Simulation summary

Q: What does PBE give for ZrTi$_{3}$Si$_{2}$Ge$_{2}$ (No. 25) (pressurized to 8 GPa)?
A: The longest Zr–X distance (X = first-shell neighbor) is 2.924 Å and the relative volume change is -6.911 %.

Q: What does LDA give for CeCo2Ga2 (No. 139)?
A: The N(E) within ~0.2 eV of E$_{F}$ is 1.200 states/eV per atom.

Task: estimate the MACE-MPA-0 (machine-learned potential) result for HfMoSi$_{4}$ (No. 22).
Answer: K$_{0}$ 186 GPa

Q: What does vdW-DF-cx give for CrPO5 (P4/n)?
A: The net magnetic moment μ is 0.1 μB/atom.

Measurements on InSe (R3m) find a smallest direct gap of 1.35 eV (rhombohedral).
Task: estimate the PBE+D3(BJ) result for 3R-InSe.
Answer: computed E$_{g}$ (direct) 0.296 eV

Task: estimate the MACE-MPA-0 (machine-learned potential) result for an isolated sheet of NbSe$_{2}$ (+1.2% in-plane biaxial strain) (remark: without LO-TO splitting).
Answer: highest optical phonon frequency at Γ 287 cm-1

Task: estimate the PBE result for LaZnSbS (No. 129).
Answer: formation energy from the elements -1.1 eV/atom

Task: estimate the r²SCAN result for CrAsO$_{4}$ (No. 82).
Answer: volume 16 Å3/atom

Task: estimate the AM05 result for MgZn (Pm-3m).
Answer: volume 17 Å3/atom

Task: estimate the r²SCAN result for Cd$_{4}$SSe$_{2}$Te (No. 156) ((0001) biaxial strain, ε = -1%).
Answer: volume 29 Å3/atom

Q: What does MACE-MPA-0 (machine-learned potential) give for TiTa$_{2}$NbC$_{4}$ (No. 10) (uniaxial [010] strain of +0.8%)?
A: The volume is 11 Å3/atom.

Task: estimate the r²SCAN result for MnCo$_{3}$Cr$_{8}$O$_{16}$ (No. 115).
Answer: maximum atom-resolved spin moment 4.420 μB

Task: estimate the PBEsol result for InAl$_{3}$N$_{3}$As (No. 156) ((0001) biaxial strain, ε = +3%).
Answer: N(E) within ~0.2 eV of E$_{F}$ 0.114 states/eV per atom, strain energy 15.56 meV/atom and mean in-plane stress (negative in compression) 5.618 GPa

Q: What does LAK give for HfTaSi$_{2}$ (No. 47)?
A: The formation energy from the elements is -0.2 eV/atom.

Q: What does SevenNet-0 (machine-learned potential) give for Cd$_{2}$Hg$_{2}$SeTe$_{3}$ (No. 6) (remark: without LO-TO splitting)?
A: The highest optical phonon frequency at Γ is 147 cm-1.

Q: What does MACE-MPA-0 (machine-learned potential) give for YFeO$_{3}$ (No. 167)?
A: The softest optical mode frequency at q = 0 (negative if unstable) is -111.3 cm-1.

Task: estimate the GFN1-xTB (tight binding) result for W$_{4}$S$_{7}$Se (No. 6) (uniaxial ε_[010] = +1%, ε$_{⊥}$ = 0).
Answer: hole effective mass (harmonic mean over directions) 0.664 m₀, strain energy 1.059 meV/atom and axial stress under uniaxial loading (tensile positive) 1.936 GPa

Task: estimate the PET-OMAD-S (machine-learned potential) result for Nb$_{2}$CSi (No. 166) (remark: without LO-TO splitting).
Answer: highest optical phonon frequency at Γ 644 cm-1

Task: estimate the TPSS result for CdNi$_{3}$O$_{4}$ (No. 221).
Answer: computed energy gap 0.0 eV

When CdAl2S4 (I-4) is measured, a = 5.564, c = 10.32 Å (thiogallate) and the density is 3.06 g/cm³ (thiogallate).
Task: estimate the PBEsol result for defect chalcopyrite CdAl$_{2}$S$_{4}$ (No. 82).
Answer: lattice constant a 5.524 Å, unit-cell edge length c 10.14 Å, volumetric mass density 3.160 g cm⁻³, nearest-neighbor distance averaged over all atoms 2.299 Å, shortest S nearest-neighbour distance 2.261 Å and longest S–X distance (X = first-shell neighbor) 2.525 Å

Task: estimate the PET-OMAD-S (machine-learned potential) result for GaAl$_{5}$As$_{6}$ (No. 8) (uniaxial [100] strain of -2%).
Answer: strain energy 2.712 meV/atom and axial stress under uniaxial loading (tensile positive) -1.878 GPa

Task: estimate the MACE-MPA-0 (machine-learned potential) result for Cu3Co (Imm2).
Answer: K$_{0}$ 145 GPa

Experiment gives MoSi2 (I4/mmm) a = 3.203, c = 7.877 Å (tetragonal) and a density of 6.2 g/cm³ (ceramic, true density).
Task: estimate the PBE result for α-MoSi2 (I4/mmm).
Answer: lattice constant a 3.216 Å, unit-cell edge length c 7.869 Å, volumetric mass density 6.208 g cm⁻³, nearest-neighbor distance averaged over all atoms 2.603 Å, shortest Mo nearest-neighbour distance 2.618 Å and longest Mo–X distance (X = first-shell neighbor) 2.637 Å

Task: estimate the r²SCAN result for Na2ZnSiO4 (Pc) (remark: doubtful).
Answer: hole effective mass (harmonic mean over directions) 3.261 m₀

Q: What does TPSS give for HgMg$_{3}$S$_{2}$Se$_{2}$ (No. 156) ((11$\bar{2}$0) biaxial strain, ε = -3%)?
A: The volume is 25 Å3/atom.

Q: What does PBE give for Sc$_{2}$InAl$_{3}$N$_{6}$ (No. 38)?
A: The volume is 10 Å3/atom.

Q: What does r²SCAN give for Cs$_{2}$Ag$_{2}$TiS$_{4}$ (No. 132)?
A: The electron band mass is 0.83 m₀.

Task: estimate the PBE result for Ga$_{2}$AlSbAs$_{2}$ (No. 156).
Answer: softest optical mode frequency at q = 0 (negative if unstable) 48.33 cm-1

Task: estimate the LAK result for Ag$_{2}$In (No. 8) ((001) biaxial strain, ε = -2.4%).
Answer: computed energy gap 0.0 eV

Q: What does PBEsol give for famatinite Ga$_{3}$AlAs$_{4}$?
A: The electron band mass is 0.05 m₀.

Q: What does LDA give for an isolated sheet of NbSeTe?
A: The computed energy gap is 0.0 eV.

Task: estimate the PBE+D3(BJ) result for Mo$_{4}$Se$_{5}$Te$_{3}$ (No. 6).
Answer: formation energy from the elements -0.5 eV/atom